Task: estimate the LAK on r2SCAN geometries result for an O atom (bonded to 2 In, 1 Ga and 1 Zn; 3.23 Å from the defect) at interstitial H (charge -1; as a hydroxyl; nearest metals Ga at 2.4 Å, Zn at 2.6 Å, Ga at 2.6 Å, In at 2.7 Å and In at 2.9 Å) in a-InGaZnO4 model prepared by cooling at 3 K/ps (remark: such values missed their lab check; a learned potential made the glass; metals trap two of the electrons, and in HSE06 such forms are almost never as stable as charge +1; includes a lasting rearrangement of the glass).
Answer: ¹⁷O quadrupolar coupling constant C_Q 1.61 MHz